First-principles data

When the reaction 1/2 Br2(g) → Br(surface) on Br/Al(100) with 6.3 Br atoms nm⁻² adsorbed on the originally clean surface (cell area 1.27 nm²) is calculated with r²SCAN+rVV10 (remark: this method missed its lab check; a rebuilt layer, which a real surface needn't reach), the cumulative average reaction energy up to this coverage, starting from zero is -2.03 eV and the mean energy change of the reaction on going from 3.1 nm⁻² to this coverage is -2.02 eV.

We ran r²SCAN + Landauer transport on substitutional Mg on Si sites at the (131) twin boundary in C54 TiSi2 (areal solute density 2.74 atoms/nm², lattice parameters ordered a < b < c) (remark: this method missed its lab check on pure metals' clean boundaries; may not be converged) and found that its change in specific resistance relative to the clean grain boundary is -0.15 fΩ m², its areal resistance is 1.79 fΩ m², its average electron reflection coefficient is 52.7 % and its Landauer conductance per unit cross-sectional area is 0.2947 ×10¹⁵ S/m².

When an N vacancy with added H near the interface of Al2SiO5 on GaN(0001) (1.5 Å into the GaN from interface 1, the Ga face, (0001), of GaN against Al2SiO5) is calculated with HSE06 hybrid DFT (remark: one site in one model; its depth differs with its charge), the M_tot (spin) for charge state -2 is 0.00 μB, the shortest bond length of the H atom, to Ga, charge state -2 is 1.571 Å and the Q(H) from IAO analysis, charge state -2 is -0.14 e.

We ran r²SCAN+rVV10 on F/Au(111) with 10.3 F atoms nm⁻² adsorbed on the originally clean surface (cell area 0.87 nm²) (remark: a rebuilt layer, which a real surface needn't reach; from a provisional projection) and found that its avg. ICOHP (Au–Au back bonds, intact), before modification, surface Au binding 1 added F is -0.67 eV and its ⟨ICOHP⟩ of intact Au–Au backbonds, after modification, surface Au with 1 added F is -0.66 eV.